Formula; Symmetry; Case; Functional; Result
RuPt (11-20); P-6m2, #187; 8.2 Å film; DFT (PBEsol); surface formation energy 2.74 J/m2
BiSbSeTe2; P1, #1; -; HSE06@PBE; "calculated maximum bandgap in the neighbourhood of the Fermi energy 0.308 eV; calculated energy separation between the highest filled and lowest empty states 0.308 eV"
CsNaPdI2Br4; I-4m2; -; DFT (LDA); E_f -1.15 eV atom⁻¹
ZrTiNbN3; Imm2; -; MACE-MPA-0 (machine-learned potential); "modulus of rigidity (Hill average) 90.02 GPa; VRH-averaged elastic modulus E 242.8 GPa; Poisson's ratio (Hill) 0.349; longitudinal wave velocity of the polycrystalline aggregate 7.494 km/s; polycrystalline transverse sound velocity 3.612 km/s; θD from elastic constants 543.7 K"